First-principles data

## pristine (100) surface of TiN, bis(cyclopentadienyl)ruthenium adsorbed on a full inhibitor layer of bis(dimethylamino)dimethylsilane (bound by SiMe2(NMe2)2 → SiC4H12N* + C2H6N*; 1.1 per nm²), in-plane cell area 1.78 nm²
r2SCAN+rVV10 results
remark: not checked against measurements; its electronic state is in doubt
molecular adsorption energy (negative if bound): -0.64 eV

## [Cr(H2O)6]³⁺ + C2H3O2⁻ ⇌ [Cr(C2H3O2)(H2O)5]²⁺ + H2O in water, ligand, in any protonation state: acetate
ωB97M-V/SMD//B3LYP-D4 with 12 explicit outer waters results
remark: this method missed its lab check; the method's mean absolute error on like measurements is 1.8 log units
log10 of the binding constant at 25 °C: 5.5
standard Gibbs energy of reaction at 25 °C: -31.2 kJ/mol

## a-SiO2 with OH coverage of 4.1 nm⁻², N atom (bonded to 2 C and Al) of intact adsorbed Al(NMe2)3, surface coverage 0.69 nm⁻²
PBEsol ΔSCF on r2SCAN+rVV10 geometries results
remark: its lab check passed, but had no case like this; one small patch, and a learned potential made the glass; the surface is metastable, as it has a lower form; at best metastable, as a reacted form is lower
core-level N 1s binding energy (from the vacuum level of the adsorbate-free surface, calibrated to one measured line): 403.42 eV

## the reaction SiF* → F* + Si* on Si-terminated PtSi(011) (axes b < a < c)
optB88-vdW//rev-vdW-DF2 results
remark: not checked against measurements
reaction energy (each species adsorbed separately): -0.24 eV

## InMe3 adsorbed on Si(111), with one CH3 on each top Si atom, associative (non-dissociative) adsorption at 0.87 nm⁻²
r2SCAN+rVV10 results
net Bader charge on the adsorbate: -0.02 e
vacuum level shift on adsorption: 0.19 eV

## zinc-blende Si0.5Ge0.5, P-on-Si substitution adjacent to a vacancy on the Si sublattice, an ordered alloy, charge 0, spin 1/2, about C1 symmetry, nucleus: Ge with 3 Si at 2.40 to 2.41 Å, with the most spin
HSE06 results
remark: the ground state is unsure; the isotropic part lacks core polarization
principal ⁷³Ge hyperfine value (smallest in size): -165 MHz
principal ⁷³Ge hyperfine value (middle in size): -166 MHz
principal ⁷³Ge hyperfine value (largest in size): -224 MHz

## clean Mo(110) vs. β-Si3N4(0001) bearing 6.0 OH/nm² and 6.0 NH/nm², initial uptake of MoCl5 with no inhibitor, under 10 Pa of precursor
transition-state theory on optB88-vdW//r2SCAN+rVV10 (no better than guessing on published processes) results
remark: r2SCAN+rVV10 missed its lab check on sticking probabilities; first steps on ideal surfaces, not a film's selectivity; the limits are for a further step that takes 1 s or no time; the slab has a lower form; this approach missed its lab check on selectivity; uptake on Mo(110) may be too high; uptake on hydroxylated Si3N4 may be too high
lower limit of log10 of the uptake rate on Mo(110) over that on hydroxylated Si3N4 (250 °C): 0.0
upper limit of log10 of the uptake rate on Mo(110) over that on hydroxylated Si3N4 (250 °C): 4.1

## β-Si3N4(0001) with 6.0 NH2 and 6.0 NH per nm², etch step (*N)2(*NH)Si(OH) + H2O(g) → (*N)2Si(OH)2···*NH2 (H2O adding across the Si-N back bond (to *NH), with a neighbouring group of the surface as the proton's relay), 1.50 nm² cell
r2SCAN+rVV10 results
remark: not checked against measurements
adsorption energy before reaction (negative if bound): -0.56 eV
reaction energy (from the separated reactants to the product): 0.96 eV